1. NH3 attack on the germanium model cluster Ge(GeH3)(OH)2-GeH3 with Ge–Ge bond rupture in aqueous solution, 3 further explicit waters, etchant at 1 mol/L, direct path with no adduct: r2SCAN-D4/SMD//B3LYP-D4 (remark: this method missed its lab check; the change with temperature is unreliable; ωB97M-V's barriers for Ge and SiGe are far above those from measured etch rates) common logarithm of the transition-state theory (TST) rate per bond per second in 1 molar etchant at 80 °C -6.2
2. MgO (Fm-3m, No. 225), B–Na complex (B(Mg)–Na(Mg)), charge 0, Cs symmetry, local vibrational mode: the 2nd highest of 4: PBEsol at r2SCAN's lattice (remark: its lab check passed, but had no case like this) mode frequency (harmonic) 1084 cm^-1
3. missing O atom with H added, near the boundary of amorphous SiO2 on amorphous InGaZnO4, 2.2 Å into the amorphous InGaZnO4 from interface 2: DFT (r2SCAN) (remark: one site in one model; the defect moves or rebonds away from this site; an unsure charge correction; a lower structure may be missing; the passivant doesn't stay bonded at the defect; includes a wider rearrangement of the stack; not checked against measurements) energy released on binding a free H atom, with the Fermi level at the valence-band maximum of amorphous InGaZnO4 5.27 eV, hydrogen binding energy (positive when bound, relative to the free atom) for a midgap Fermi level in amorphous InGaZnO4 4.52 eV, dissociation energy for release of a free H atom, EF = E_CBM of a-InGaZnO4 3.76 eV
4. InGaZnO4 (P2/m, No. 10), Ga–N complex (Ga(Zn)–N(O)), Ga and Zn ordered in rows, charge +1, spin 1/2, on the O site with 2 Ga and 2 Zn at a mean 2.03 Å, about Cs symmetry, nucleus: N with 3 Ga at 1.93 to 1.96 Å, part of the defect and with the most spin: PBEsol on HSE06 geometries isotropic part of the nitrogen-14 hyperfine tensor 24.6 MHz, b(¹⁴N) in A∥ = a + 2b 34.2 MHz, e²Qq/h (¹⁴N) 3.23 MHz, Voronoi atomic spin population ρ 0.730 electrons
5. substitutional Cr on the N site (Cr_N) in freestanding monolayer h-BN: hybrid DFT (HSE06) (remark: such sites, shapes and spins missed their lab check) M_tot (spin only, q = +2) 5 μB, d_min(Cr–B) in charge state +2 2.40 angstrom, Bader charge of the Cr atom in charge state +2 0.81 e, d_min(Cr–B) in charge state +1 2.10 angstrom, Bader charge of the Cr atom in charge state +1 0.70 e, M_tot (spin only, q = 0) 5 μB
6. amorphous organosilicate dielectric (SiCOH) averaging 0.33 methyl groups per silicon atom (simulated as Si30C10O55H30), one N2 molecule, at one cell's bottleneck, centred 1.83 Å from the nearest atom of the undisturbed glass, closest contact N to H 2.46 Å, at the transition state: r2SCAN+rVV10 (remark: the glass is a bond-switching model) net AIM charge on the molecule -0.02 e, intramolecular bond length 1.111 angstrom, maximum atomic displacement of the glass 1.18 angstrom, E_strain (glass) 0.28 eV
7. reaction Ir(acac)(CO)2* → Ir(acac)(CO)* + CO* on Si-terminated IrSi(011) (axes b < a < c), acac: acetylacetonate: harmonic transition-state theory on rev-vdW-DF2 (remark: this method missed its lab check on barriers; the saddle has no imaginary mode on a rigid slab) log10 of the rate constant of the forward reaction in s⁻¹ at 200 °C 8.2, log10 of the rate constant of the forward reaction in s⁻¹ at 300 °C 9.1, log10 of the rate constant of the forward reaction in s⁻¹ at 400 °C 9.7, log₁₀(k_−1/s⁻¹), reverse step, per site with θ = 1 for each reacting adsorbate, T = 300 °C 1.5, log10 of the reaction probability per gas-surface collision at 300 °C 0.0
8. monoclinic HfO2 (P21/c), Co on Hf's site, net spin 5 μB at charge 0 and 4 μB at charge -1: DD-r2SCAN (remark: the same atoms are lower as another defect; from an extrapolated curve; such values missed their lab check) relaxation energy in charge state 0, from the equilibrium geometry of charge state -1 1.23 eV, Huang–Rhys S of the final charge state 0 after a vertical transition at the geometry of charge state -1 38
9. gas-phase reaction Ir(hfac)(chd) → Ir(hfac) + chd, chd: 1,3-cyclohexadiene, hfac: hexafluoroacetylacetonato: a collision-limit estimate on r2SCAN-D4//PBE0-D3(BJ) (remark: not checked against measurements) log10(k∞,max/s⁻¹) at 200 °C -25.9, log10(k∞,max/s⁻¹) at 300 °C -17.8, log10(k∞,max/s⁻¹) at 400 °C -12.1
10. vacancy-compensated Mg-doped Pca2₁ Hf0.5Zr0.5O2, Mg on 6.25% of cation sites and vacancies on 3.12% of O sites, (001) film at +2% biaxial strain, one quasi-random Hf15Zr15Mg2O62 cell: r2SCAN+rVV10 effective coordination of O atoms 3.3, mean bond length around O 2.141 angstrom
11. vacancy-compensated Sr-doped Pca2₁ HfO2, Sr on 3.12% of cation sites and vacancies on 1.56% of O sites, clamped to the polar phase's (111) plane at -2% biaxial strain, in its own lowest orientation, one quasi-random Hf31SrO63 cell: r2SCAN+rVV10 mean atomic charge of Sr from Bader analysis 1.58 e, mean atomic charge of Hf from Bader analysis 2.72 e, mean atomic charge of O from Bader analysis -1.36 e
12. surface-bound Al(C2H5)2(CH3O) on aluminum-terminated Al3Ta(110): detailed balance with unit sticking on optB88-vdW//rev-vdW-DF2 (remark: the same calculation in rev-vdW-DF2 missed its lab check on binding energies; some starts fell apart, so it may be short-lived) common logarithm of the desorption rate coefficient k_des in s⁻¹ at 200 °C -3.3, common logarithm of the desorption rate coefficient k_des in s⁻¹ at 300 °C 0.6, common logarithm of the desorption rate coefficient k_des in s⁻¹ at 400 °C 3.3
13. clean α-Al2O3(1-102) with an adsorbed F atom, coverage 0.82 per nm²: HSE06-D3//r2SCAN+rVV10 (remark: not checked against measurements; the gap nearly closes, so it's sensitive to the cell and method) ΔE_ads (negative means binding) -2.33 eV, adsorption energy E_ads, with ½ E(F2) as the adsorbate reference -1.56 eV
14. Ag (Fm-3m), in shear on (001) along [100], other stresses relaxed: DFT (r2SCAN) shortest interatomic distance d(Ag–Ag) at the highest stress for pairs that were neighbours before straining 2.83 angstrom, d_max(Ag–Ag) at peak stress over the neighbour pairs of the undeformed lattice 3.14 angstrom
15. the gas-phase reaction [GeF2]2 → 2 GeF2: a collision-limit estimate on CCSD(T)//PBE0-D3(BJ) (remark: not checked against measurements) log10(k∞,max/s⁻¹) at 200 °C 8.6, log10(k∞,max/s⁻¹) at 300 °C 10.2, log10(k∞,max/s⁻¹) at 400 °C 11.3
16. neutral W atom interacting with a neutral Hg atom in vacuum, lowest electronic state found, the interaction energy over the bare nuclei's repulsion: scalar-relativistic r2SCAN (remark: not checked against measurements) screening function Φ(R = 1 Å) 0.00385, screening function Φ(R = 1.1 Å) 0.00267
17. NH3 on amorphous Si3N4 (4.3 F and 4.3 NH per nm²), coverage 0.86 per nm², intact: ωB97M-V//r2SCAN+rVV10 (remark: not checked against measurements; one small patch, and a learned potential made the glass; the surface is metastable, as it has a lower form) ΔE_ads (negative means binding) -0.75 eV
18. three-layer WS2/MoS2/WS2 vdW heterostack with stacking order AbA-BcB-CbC (lowest layer first), sites lettered from the bottom, anions in capitals, strained to a common lattice: r2SCAN+rVV10 (remark: not checked against measurements) areal density of electrons transferred upward from layer 1 to layer 2 2.62 ×10¹² cm⁻², areal density of electrons transferred upward from layer 2 to layer 3 -0.88 ×10¹² cm⁻²
19. the gas-phase dissociation SbCl2(SH)⁻ → SbCl2⁻ + SH: ωB97M-V//ωB97X-D3(BJ) (remark: not checked against measurements; a ground state's spin is unsure) dissociation energy D_0 2.57 eV
20. 2% biaxially tensile-strained free-standing ML 2H-WSe2 containing one C_Se defect: rev-vdW-DF2 (remark: not checked against measurements) formation energy when neutral (from graphite and solid Se) 2.98 eV
21. ZB InP, Al-on-In substitution (Al(In)): hybrid DFT (HSE06) single stable charge state of the dopant 0.00 e
22. isolated neutral Ag–Ag atom pair, lowest electronic state found, classical scattering by the repulsive part of the potential, by centre-of-mass energy: scalar-relativistic MP2 (remark: not checked against measurements) momentum transfer cross-section σmt at a collision energy of 100 eV 5.24 Å²
23. substitutional N on an O site with added H near the amorphous Al2O3/amorphous InGaZn4O7 interface, 6.4 Å into the amorphous InGaZn4O7 from interface 1: DFT (r2SCAN) (remark: one site in one model; includes a wider rearrangement of the stack; not checked against measurements) energy gain on capture of a free H atom (positive if bound) without change of the charge state +2 3.80 eV, energy gain on capture of a free H atom (positive if bound) without change of the charge state +1 3.68 eV, energy gain on capture of a free H atom (positive if bound) without change of the charge state 0 4.53 eV, energy released on binding a free H atom, with the Fermi level at the valence-band maximum of amorphous InGaZn4O7 3.97 eV, hydrogen binding energy (positive when bound, relative to the free atom) for a midgap Fermi level in amorphous InGaZn4O7 4.13 eV, dissociation energy for release of a free H atom, EF = E_CBM of a-InGaZn4O7 3.46 eV
24. atomic C adsorbed on Ru(0001) precovered with 5.9 N per nm², 1.02 nm² cell: rev-vdW-DF2 (remark: this method missed its lab check on clean surfaces) formation energy (reference species: CH4(g), H2(g)) 2.16 eV, ΔΔE_ads vs. clean surface (positive = weaker binding) 1.06 eV